Simulation summary

Compound	Space group	Case	Functional	Result
Ir5Ge2Si3	P4/mmm	on the lattice of Co5Ge2Si3	r²SCAN	density of states N(E) averaged over approximately EF ± 0.2 eV 0.671 states/eV per atom
In7Ga intermetallic	Cmmm, #65	[100] axis strained uniaxially by +0.75%	PBE	density of states N(E) averaged over approximately EF ± 0.2 eV 0.462 states/eV per atom; uniaxial stress σ (positive in tension) 0.210 GPa
strontium zirconium niobium oxide Sr2ZrNbO6	P4/mmm, #123	-	LAK	density of states N(E) averaged over approximately EF ± 0.2 eV 0.267 states/eV per atom
NbCu intermetallic	R-3m, #166	-	r²SCAN	density of states N(E) averaged over approximately EF ± 0.2 eV 0.823 states/eV per atom; Fermi velocity averaged over the Fermi surface 5.670 10⁵ m/s
MnFe3Ni4 intermetallic	I4/mmm, #139	[001] axis strained uniaxially by +0.5%	PBE	density of states N(E) averaged over approximately EF ± 0.2 eV 0.930 states/eV per atom; degree of spin polarisation around EF -26.49 %; maximum local spin moment 2.974 Bohr magnetons; energy relative to the unstrained structure 0.238 meV/atom; uniaxial stress σ (positive in tension) 0.629 GPa
In3Sr intermetallic	P63/mmc, #194	-	r²SCAN	density of states N(E) averaged over approximately EF ± 0.2 eV 0.545 states/eV per atom
SnPbGe2	P-4m2	+0.75% uniaxial strain along [100]	LDA	density of states N(E) averaged over approximately EF ± 0.2 eV 0.067 states/eV per atom; energy relative to the unstrained structure 0.366 meV/atom; uniaxial stress σ (positive in tension) 0.563 GPa
Ga2AlNAs2	P3m1, #156	+1.5% biaxial strain parallel to (0001)	PBE	density of states N(E) averaged over approximately EF ± 0.2 eV 0.100 states/eV per atom; energy relative to the unstrained structure 3.526 meV/atom; ⟨σ∥⟩ (tension positive) 2.132 GPa
W3Cu intermetallic	Cmmm, #65	under an applied pressure of 4.5 GPa	PBEsol	density of states N(E) averaged over approximately EF ± 0.2 eV 0.591 states/eV per atom; Fermi velocity averaged over the Fermi surface 5.296 10⁵ m/s
Mn2PdZn intermetallic	P4/mmm, #123	keeping the Mn2AuZn lattice	RPBE	density of states N(E) averaged over approximately EF ± 0.2 eV 0.570 states/eV per atom; Fermi velocity averaged over the Fermi surface 5.224 10⁵ m/s; degree of spin polarisation around EF -37.11 %; maximum local spin moment 3.800 Bohr magnetons
Pt3Co2Al5 intermetallic	C2/m, #12	-	rSCAN	density of states N(E) averaged over approximately EF ± 0.2 eV 0.373 states/eV per atom
YSc2Al2P5	R3m	-	r²SCAN	density of states N(E) averaged over approximately EF ± 0.2 eV 0.107 states/eV per atom